formula  system  theory  remark  result
NHNH* on Ru(10-11)  -  rev-vdW-DF2  this method missed its lab check on binding energies  adsorption free energy in the harmonic approximation at 200 °C and 10 Pa -2.06 eV; adsorption free energy in the harmonic approximation at 300 °C and 10 Pa -1.79 eV; adsorption free energy in the harmonic approximation at 400 °C and 10 Pa -1.52 eV
Si(001) surface with a 2×1 surface unit cell and Cl termination  reaction Ge2H6(g) + Cl* → GeH3* + GeH3Cl(g) (exchange with a surface group; the two bonds swap partners) at a surface Ge atom next to Si, 2.36 nm² slab cell  HSE06-D3(BJ)//r²SCAN+rVV10  not checked against measurements; a lower path may exist; includes a rearrangement after desorption  Ea,overall incl. desorption (largest energy increase from any state to a later one) 2.10 eV
Ru(EtCp) adsorbed on Al-terminated RuAl(100)  -  rev-vdW-DF2  -  total net Bader charge summed over the adsorbate atoms -1.84 e; work function shift on adsorption at 1 adsorbate per 1.07 nm² 0.10 eV; highest harmonic vibrational frequency of the adsorbate 3145 cm-1
*SiH2Cl2 → *SiH2Cl + *Cl over Ni(111)  -  optB88-vdW//rev-vdW-DF2  the same calculation in rev-vdW-DF2 missed its lab check; it probably has a faster way to split; only an estimate, as no saddle converged; a reactant or product has no intact minimum  Ea,app (from the gas-phase reactant) -0.38 eV
low-density a-InGaZnO4 (ρ = 5.24 g/cm³)  O atom (bonded to 1 In, 1 Ga and 1 Zn; 3.62 Å from the defect) at an O vacancy holding one H (charge +1; as H on metal; the missing O was bonded to 1 In and 2 Zn; nearest metals Zn at 1.8 Å, In at 2.2 Å, Zn at 2.9 Å, Ga at 3.1 Å and Ga at 3.2 Å)  LAK on r²SCAN geometries  such values missed their lab check; a learned potential made the glass  C_Q(¹⁷O) 3.90 MHz
amorphous In-Zn mixed oxide with a molar In-to-Zn ratio of 1:1  metal with a share of the trapped electrons at interstitial H (charge -1; with two electrons trapped on metals)  LAK ΔSCF on r²SCAN geometries  not checked against measurements; a learned potential made the glass; most sites may ionize in a larger cell; some sites aren't minima in HSE06; most sites include a lasting rearrangement of the glass; most sites are probably less stable than at charge +1  In 3d binding energy shift scatter (1σ, 21 sites where the selected atom is In) 0.24 eV
tetragonal (P42/nmc) ZrO2 with La on 3.12% of the cation sites and F on 1.56% of the anion sites  stress-free, one quasi-random Zr31LaO63F cell  PBEsol  not checked against measurements  mean electronic dielectric constant 5.52
gas-phase dissociative electron attachment e⁻ + Sc(OMe)2 → Sc(OMe) + OCH3⁻  -  CCSD(T)//ωB97X-D3(BJ)  not checked against measurements; spin-contaminated  thermochemical onset at 0 K 3.09 eV